First-principles data

LiRhH3 (Pm-3m) by r²SCAN => formation energy -0.4 eV per atom